| formula | case | functional | remark | result |
|---|---|---|---|---|
| HfCl4 adsorbed on α-cristobalite SiO2(101) with 4.9 OCH3 per nm² | coverage 0.61 per nm², intact | r2SCAN+rVV10 | distant slab atoms move, so it may depend on the cell's size | adsorbate charge state from Bader charge analysis (net charge, electron gain negative) -0.06 e; adsorption-induced vacuum level shift 0.78 eV |
| atomic O adsorbed on Ir(111), with a quarter layer of O in fcc hollows (2×2) | coverage of 0.98 nm⁻² | r2SCAN+rVV10 | - | adsorbate charge state from Bader charge analysis (net charge, electron gain negative) -0.78 e; adsorption-induced work function change 0.11 eV; unsigned net spin moment of the adsorbate by Hirshfeld population analysis 0.00 μB |
| O2 adsorbed on C2H5-precovered Ru(10-15) with 5.9 C2H5 per nm² | surface cell area 1.35 nm² | rev-vdW-DF2 | it may split as it lands; the layer has a lower arrangement that the search missed; the search may have missed a lower arrangement of the layer | sum of net atomic Bader charges over the adsorbate -0.97 e; work function change upon adsorption, ΔΦ 0.06 eV; highest harmonic vibrational frequency of the adsorbate 627 cm^-1 |
| CH2CNHC adsorbed on Ni(111) | - | rev-vdW-DF2 | - | sum of net atomic Bader charges over the adsorbate -0.65 e; ΔWF on adsorption, 0.85 nm² per adsorbate -0.82 eV; highest harmonic vibrational frequency of the adsorbate 3313 cm^-1 |
| CH3 on Mo(110) in the presence of preadsorbed Cp (2.3 × 10¹⁴ cm⁻²) | surface cell area 1.75 nm² | rev-vdW-DF2 | - | sum of net atomic Bader charges over the adsorbate -0.55 e; work function change upon adsorption, ΔΦ 0.05 eV; highest harmonic vibrational frequency of the adsorbate 2770 cm^-1 |
| CNH2 adsorbed on Rh(111) | - | rev-vdW-DF2 | - | sum of net atomic Bader charges over the adsorbate -0.09 e; ΔWF on adsorption, 1.01 nm² per adsorbate -0.84 eV; highest harmonic vibrational frequency of the adsorbate 3532 cm^-1 |
| CCHCHCHCC adsorbed on Al/Sc-terminated Al3Sc(111) | - | rev-vdW-DF2 | - | sum of net atomic Bader charges over the adsorbate -3.01 e; ΔWF on adsorption, 1.16 nm² per adsorbate -0.21 eV; highest harmonic vibrational frequency of the adsorbate 3078 cm^-1 |
| Ga2Cl6 adsorbate on the clean (111) surface of copper | molecularly adsorbed at 1.14 per nm² | r2SCAN+rVV10 | partly dissociated, with a bond stretched by over 18%; at best metastable, as a reacted form is lower in r2SCAN+rVV10 | adsorbate charge state from Bader charge analysis (net charge, electron gain negative) -0.88 e; adsorption-induced work function change 0.37 eV |
| CoCp(CO)2 adsorbed on fluorinated monoclinic HfO2(-111), with 18.3 F per nm² | molecularly adsorbed at 0.76 per nm² | r2SCAN+rVV10 | the surface is metastable, as it has a lower form; a bond of the surface opens | adsorbate charge state from Bader charge analysis (net charge, electron gain negative) 0.10 e; adsorption-induced vacuum level shift -0.85 eV |
| PMe3 adsorbed on hydroxylated α-Al2O3(0001), with 15.3 bridging OH per nm² | molecularly adsorbed at 0.73 per nm² | r2SCAN+rVV10 | - | adsorbate charge state from Bader charge analysis (net charge, electron gain negative) 0.05 e; adsorption-induced vacuum level shift 0.04 eV |
| Ti(N(CH3)2)2(NH)Cl adsorbed on N/Ti-terminated TiN(100) | - | rev-vdW-DF2 | - | sum of net atomic Bader charges over the adsorbate -0.97 e; ΔWF on adsorption, 1.07 nm² per adsorbate 0.29 eV; highest harmonic vibrational frequency of the adsorbate 3406 cm^-1 |
| H2O/Si(100)-p(2×2), clean surface with buckled dimers | molecularly adsorbed at 0.85 per nm² | r2SCAN+rVV10 | - | adsorbate charge state from Bader charge analysis (net charge, electron gain negative) -0.04 e; adsorption-induced vacuum level shift -0.60 eV |